DFT results

At the HSE06 on r2SCAN geometries level, an O atom (bonded to 1 In, 1 Ga and 2 Zn; 3.50 Å from the defect) at an O vacancy holding one H (charge -1; as H on metal; the missing O was bonded to 1 Ga and 3 Zn; nearest metals Zn at 1.8 Å, Zn at 1.9 Å, Zn at 2.0 Å, Ga at 3.0 Å and In at 3.3 Å) in InGaZnO4 (amorphous) (remark: such values missed their lab check; a learned potential made the glass; it may ionize in a larger cell; metals trap two of the electrons, and in HSE06 such forms are almost never as stable as charge +1) shows a nuclear quadrupole coupling constant C_Q of ¹⁷O of -2.38 MHz.